First-principles data

We ran DFT (PBEsol) on CuRh3 (R-3m) and found that its elastic Debye temperature is 466.8 K. When WIr2Al8 (Immm) is calculated with DFT (PBEsol), the elastic Debye temperature is 467.0 K.